{"compound": "spinel Cr2ZnO4", "system": "temperature: 300, grain: 50", "method": "r²SCAN+U", "four-phonon scattering fraction for heat-carrying modes at 300 K from the Boltzmann transport equation with r2SCAN+U [%]": 5.0, "mean free path at which the normalized cumulative κph reaches 0.5 at 300 K in r²SCAN+U BTE calculations [nm]": 249.1, "r2SCAN+U lattice thermal conductivity at 300 K for a grain size of 50 nm, normalized to the bulk value [%]": 28.2}
{"compound": "Gd3CuO6", "space_group": "P-1", "system": "temperature: 300", "method": "r²SCAN+U", "four-phonon scattering fraction for heat-carrying modes at 300 K from the Boltzmann transport equation with r2SCAN+U [%]": 12.5, "mean free path at which the normalized cumulative κph reaches 0.5 at 300 K in r²SCAN+U BTE calculations [nm]": 18.8}
{"compound": "delafossite FeCuO2", "method": "r²SCAN+U+rVV10", "four-phonon scattering fraction for heat-carrying modes at 300 K from the Boltzmann transport equation with r2SCAN+U [%]": 20.1, "mean free path at which the normalized cumulative κph reaches 0.5 at 300 K in r²SCAN+U BTE calculations [nm]": 79.5}
{"compound": "cubic Cr4Cu3LaO12", "space_group": "Im-3, cubic", "method": "r²SCAN+U", "four-phonon scattering fraction for heat-carrying modes at 300 K from the Boltzmann transport equation with r2SCAN+U [%]": 2.2}
{"compound": "monoclinic VTi2O4", "space_group": "C2/m, monoclinic", "system": "temperature: 300", "method": "r²SCAN+U", "four-phonon scattering fraction for heat-carrying modes at 300 K from the Boltzmann transport equation with r2SCAN+U [%]": 3.3, "mean free path at which the normalized cumulative κph reaches 0.5 at 300 K in r²SCAN+U BTE calculations [nm]": 42.5}
{"compound": "spinel Fe2ZnO4", "system": "temperature: 300", "method": "r²SCAN+U", "four-phonon scattering fraction for heat-carrying modes at 300 K from the Boltzmann transport equation with r2SCAN+U [%]": 5.9, "mean free path at which the normalized cumulative κph reaches 0.5 at 300 K in r²SCAN+U BTE calculations [nm]": 169.1}
{"compound": "trigonal NiGeTeO6", "space_group": "P312, trigonal", "system": "temperature: 300", "method": "r²SCAN+U", "four-phonon scattering fraction for heat-carrying modes at 300 K from the Boltzmann transport equation with r2SCAN+U [%]": 4.4, "mean free path at which the normalized cumulative κph reaches 0.5 at 300 K in r²SCAN+U BTE calculations [nm]": 58.9}
{"compound": "rock-salt CaO", "space_group": "Fm-3m", "method": "r²SCAN+U", "four-phonon scattering fraction for heat-carrying modes at 300 K from the Boltzmann transport equation with r2SCAN+U [%]": 10.3}